| Formula | Space group | System | Functional | Remark | Result |
|---|---|---|---|---|---|
| CdMg$_{2}$O$_{5}$Zn$_{2}$ | I$\bar{4}$m2 | - | B3PW91 | - | computed E$_{gap}$ 3.01 eV |
| BiInSnTe$_{4}$ | - | two-dimensional structure, uniaxial Δa/a$_{0}$ = +3%, with a the shortest lattice vector | r²SCAN+D3(BJ) | doubtful | E$_{vac}$ − E$_{CBM}$ 4.39 eV |
| BiS$_{5}$Sc$_{3}$Se | P2$_{1}$/m | - | GLLB-SC | - | directionally averaged hole effective mass (harmonic mean) 1.320 m_e |
| Cd5SSeTe3 | #160 | under biaxial strain of +3% in the (0001) plane | HSE | - | lattice parameter a 4.619 Å; c lattice constant 53.77 Å; mass density 5.294 g/cm³; mean NN distance 2.734 Å; smallest first-neighbour distance of tellurium 2.832 Å; distance from tellurium to the furthest atom in its first coordination sphere 2.838 Å |
| B19 PdTi | Pmma | uniaxial [100] strain of -3.6% | MN15-L | - | mean density of states in a window of roughly ±0.2 eV centred on E$_{F}$ 1.093 states/eV per atom; average Fermi velocity 3.132 10⁵ m/s |
| F (elemental fluorine) | R$\bar{3}$m | - | HSE06+D3 | doubtful: two programs disagree under rVV10 | lattice parameter a 3.194 Å; c lattice constant 10.97 Å; mean NN distance 1.389 Å; smallest first-neighbour distance of fluorine 1.389 Å; distance from fluorine to the furthest atom in its first coordination sphere 1.389 Å |
| C$_{14}$H$_{18}$Cu$_{2}$Cl$_{4}$N$_{2}$ | C2/m | - | HSE06+D3 | - | mass density 1.795 g/cm³; mean NN distance 1.280 Å; lattice parameter a 17.33 Å; lattice constant b 6.797 Å; c lattice constant 8.150 Å; angle between the a and c axes of the conventional cell 111.3 ° |
| Hf$_{2}$Se$_{3}$SnTe$_{3}$ | P3m1 | - | rev-vdW-DF2 | - | E$_{form}$ -0.80 eV atom⁻¹ |